TiPd2Ag4 [C2/m], uniaxially strained by +0.5% along [010] / BLYP / density of states within about 0.2 eV of the Fermi level: 0.469 states/eV per atom
AuBSe2 [I-42d] / hybrid DFT (HSE06) / formation energy: 0.01 eV per atom